At the r²SCAN+rVV10 with HSE06 band edges level, the SrMg<sub>2</sub>Sb<sub>2</sub> (0001) (P-3m1)/SnO<sub>2</sub> (100) (P4<sub>2</sub>/mnm) heterointerface shows a valence offset (film less substrate) of 3.26 eV and a conduction offset (film less substrate) of 1.70 eV.
According to r²SCAN+rVV10 with HSE06 band edges, Zn(0001) on HfSiO4(101) (zircon structure) has an electron barrier of 3.09 eV.